Calculated properties

*CH3C(O)CHC(CH2)O + *O → *CH2C(O)CHC(CH2)O + *OH on Rh(111) by harmonic transition-state theory on rev-vdW-DF2 (remark: this method missed its lab check on barriers; the barrier may be too low, as DFT didn't follow the whole path) => log10 of the forward rate constant in s⁻¹ at 200 °C, per site at unit coverages 3.8, log10 of the forward rate constant in s⁻¹ at 300 °C, per site at unit coverages 5.2, log10 of the forward rate constant in s⁻¹ at 400 °C, per site at unit coverages 6.1, log10 of the reverse reaction rate per site in s⁻¹ at unit coverages and 300 °C 4.8
elementary step Ta(NH2)Cl2* → Ta(NH)Cl2* + H* on the N-terminated (10-11) surface of ε-phase TaN by harmonic transition-state theory on r2SCAN+rVV10//rev-vdW-DF2 (remark: the same calculation in rev-vdW-DF2 missed its lab check on barriers) => log10 k_fwd (s⁻¹) at 200 °C 3.7, log10 k_fwd (s⁻¹) at 300 °C 5.3, log10 k_fwd (s⁻¹) at 400 °C 6.5, log10 of the reverse reaction rate per site in s⁻¹ at unit coverages and 300 °C -8.7
reaction Ru(Me-amd)2(CO)2* + O* → Ru(Me-amd)(CO)2* + CH3NC(CH3)(O)NCH3* on Ru(10-11), Me-amd: N,N'-dimethylacetamidinate by harmonic transition-state theory on r2SCAN+rVV10//rev-vdW-DF2 (remark: the same calculation in rev-vdW-DF2 missed its lab check on barriers; the saddle is only one stage's, and another may be higher; DFT didn't follow the whole path) => log10 of the forward rate constant in s⁻¹ at 200 °C, per site at unit coverages -7.1, log10 of the forward rate constant in s⁻¹ at 300 °C, per site at unit coverages -3.8, log10 of the forward rate constant in s⁻¹ at 400 °C, per site at unit coverages -1.4, log10 of the reverse reaction rate per site in s⁻¹ at unit coverages and 300 °C -3.6
Hf(NH)Cl3* dissociation into HfCl3* and NH* on the Hf/N-terminated HfN(100) surface by harmonic transition-state theory on r2SCAN+rVV10//rev-vdW-DF2 (remark: the same calculation in rev-vdW-DF2 missed its lab check on barriers; only an estimate, as no saddle converged) => log10 k_fwd (s⁻¹) at 200 °C -14.7, log10 k_fwd (s⁻¹) at 300 °C -9.9, log10 k_fwd (s⁻¹) at 400 °C -6.6
the reaction SiH2OC(CH3)(CHC(CH3)(O))* → SiHOC(CH3)(CHC(CH3)(O))* + H* on Mo(111) by harmonic transition-state theory on r2SCAN+rVV10//rev-vdW-DF2 (remark: the same calculation in rev-vdW-DF2 missed its lab check on barriers) => log10 k_fwd (s⁻¹) at 200 °C 11.4, log10 k_fwd (s⁻¹) at 300 °C 11.7, log10 k_fwd (s⁻¹) at 400 °C 11.9, log10 of the reverse reaction rate per site in s⁻¹ at unit coverages and 300 °C 9.0
the reaction NH* → H* + N* on Ir(111) precovered with 7.8 NH per nm², 1.03 nm² cell by harmonic transition-state theory on rev-vdW-DF2 (remark: this method missed its lab check on clean surfaces' barriers) => log10 k_fwd (s⁻¹) at 200 °C 4.5, log10 k_fwd (s⁻¹) at 300 °C 6.1, log10 k_fwd (s⁻¹) at 400 °C 7.2, log10 of the reverse reaction rate per site in s⁻¹ at unit coverages and 300 °C 3.8
reaction Al(N(CH3)2)(Cp)* → Al(Cp)* + N(CH3)2* on Al-terminated Al3Ti(110) by harmonic transition-state theory on r2SCAN+rVV10//rev-vdW-DF2 (remark: the same calculation in rev-vdW-DF2 missed its lab check on barriers) => log10 k_fwd (s⁻¹) at 200 °C 3.3, log10 k_fwd (s⁻¹) at 300 °C 5.1, log10 k_fwd (s⁻¹) at 400 °C 6.4, log10 of the reverse reaction rate per site in s⁻¹ at unit coverages and 300 °C 5.9
bond cleavage in C2H5* yielding CH3* and CH2* on a hexagonal MoSi2(10-11) surface terminated by Si atoms by harmonic transition-state theory on r2SCAN+rVV10//rev-vdW-DF2 (remark: the same calculation in rev-vdW-DF2 missed its lab check on barriers) => log10 k_fwd (s⁻¹) at 200 °C -9.3, log10 k_fwd (s⁻¹) at 300 °C -5.3, log10 k_fwd (s⁻¹) at 400 °C -2.6, log10 of the reverse reaction rate per site in s⁻¹ at unit coverages and 300 °C -8.9
the reaction SiH3Cl* → SiH3* + Cl* on Si/Ti-terminated C54-TiSi2(131) (axes a < b < c) by harmonic transition-state theory on r2SCAN+rVV10//rev-vdW-DF2 (remark: the same calculation in rev-vdW-DF2 missed its lab check on barriers; it probably has a faster way to split) => log10 k_fwd (s⁻¹) at 200 °C 10.7, log10 k_fwd (s⁻¹) at 300 °C 11.0, log10 k_fwd (s⁻¹) at 400 °C 11.3, log10 of the reverse reaction rate per site in s⁻¹ at unit coverages and 300 °C -0.1, base-10 logarithm of the reactive sticking coefficient at 300 °C 0.0
Ta(CH3)2Cl(a) → Ta(CH3)Cl(a) + CH3(a) at the Si-terminated TaSi2(10-12) surface by harmonic transition-state theory on r2SCAN+rVV10//rev-vdW-DF2 (remark: the same calculation in rev-vdW-DF2 missed its lab check on barriers; the surface itself rearranges) => log10 k_fwd (s⁻¹) at 200 °C 4.6, log10 k_fwd (s⁻¹) at 300 °C 6.0, log10 k_fwd (s⁻¹) at 400 °C 7.0
N(CH3)2 ligand loss, Al(N(CH3)2)I2* → AlI2* + N(CH3)2*, on the Al/Sc-terminated (111) face of Al3Sc by harmonic transition-state theory on rev-vdW-DF2 (remark: this method missed its lab check on barriers) => log10 k_fwd (s⁻¹) at 200 °C 4.2, log10 k_fwd (s⁻¹) at 300 °C 5.8, log10 k_fwd (s⁻¹) at 400 °C 7.0, log10 of the reverse reaction rate per site in s⁻¹ at unit coverages and 300 °C 9.4, base-10 logarithm of the reactive sticking coefficient at 300 °C 0.0
acetylacetonate release SiH2OC(CH3)(CHC(CH3)(O))* → acac* + SiH2* on mixed Ni/Si-terminated NiSi(111), acac: acetylacetonate by harmonic transition-state theory on rev-vdW-DF2 (remark: this method missed its lab check on barriers; a lower path, on which other bonds change too, may exist) => log10 k_fwd (s⁻¹) at 200 °C 3.5, log10 k_fwd (s⁻¹) at 300 °C 5.3, log10 k_fwd (s⁻¹) at 400 °C 6.7, log10 of the reverse reaction rate per site in s⁻¹ at unit coverages and 300 °C 3.6
elementary step CH2CCHCCH2* + * → CH2CCHCCH* + H* on θ-CuAl2(001) with Al termination by harmonic transition-state theory on RPBE//rev-vdW-DF2 => log10 k_fwd (s⁻¹) at 200 °C 2.2, log10 k_fwd (s⁻¹) at 300 °C 4.2, log10 k_fwd (s⁻¹) at 400 °C 5.5, log10 of the reverse reaction rate per site in s⁻¹ at unit coverages and 300 °C 9.1
the reaction CH3OH* → CH3O* + H* on Si-terminated NiSi2(111) by harmonic transition-state theory on RPBE//rev-vdW-DF2 => log10 k_fwd (s⁻¹) at 200 °C 9.0, log10 k_fwd (s⁻¹) at 300 °C 9.7, log10 k_fwd (s⁻¹) at 400 °C 10.1, log10 of the reverse reaction rate per site in s⁻¹ at unit coverages and 300 °C -0.5, base-10 logarithm of the reactive sticking coefficient at 300 °C -7.1